DFT results

monoclinic Ca4SiN4 (space group P21/c), electron transport | HSE06 + spin-orbit coupling | absolute Seebeck coefficient S(T = 300 K) at doping level N = 1e+21 cm⁻³: -18 uV/K
orthorhombic carnegieite NaAlSiO4, vanadium-for-Al substitution, on the 4a site, fractional coordinates 0.22, 0.55, -0.0 | r2SCAN with HSE06 band edges | emission FWHM at 300 K for hole capture in charge state 0: 0.86 eV
monoclinic Tl2BiNpS4 (thallium bismuth neptunium sulfide) (space group P2/m) | r2SCAN+rVV10 | centroid of the occupied Np 5f PDOS (E_VBM = 0): -0.59 eV | centroid of the occupied S 3p PDOS (E_VBM = 0): -3.37 eV
triclinic Li8Nb2O9 (lithium niobium oxide) (space group P-1), Gd-for-Li substitution (GdLi), 2i site, fractional coordinates 0.29, 0.63, 0.05, growth regime where this defect forms most readily | r2SCAN with HSE06 band edges (remark: further charges may be stable) | formation energy (charge +2, Fermi level at VBM): -5.99 eV | formation energy (charge +1, Fermi level at VBM): -1.84 eV | formation energy (charge 0, Fermi level at VBM): 2.58 eV